Computed values

## monoclinic NiKSbBr₂Cl₄ (#5)
r²SCAN+rVV10 results
direction-averaged hole mass mh (harmonic mean): 2.502 m_e
maximum local spin moment: 1.606 μB

## monoclinic C₁₂H₈AgN₅O₃ (#5)
r²SCAN+D3(BJ)-ATM results
direction-averaged hole mass mh (harmonic mean): 3.990 m_e